{"compound": "M-phase (P21/c) HfO2 (110) film with 8 layers of metal ions and vacuum on both sides", "system": "with 1 × (O replaced by NH) on each face per 38 Å² cell", "method": "HSE06 on r2SCAN+rVV10 geometries", "remark": "not checked against measurements", "surface energy (mean of both faces, relative to the crystal and free NH3 and H2O at 0 K) [J/m2]": 1.97, "energy relative to the bulk monoclinic (P21/c) phase and free NH3 and H2O at 0 K [meV per cation]": 582.7, "energy change from the bare film (per O replaced by NH, taking up NH3 and giving off H2O, negative if favorable) [eV]": 1.093}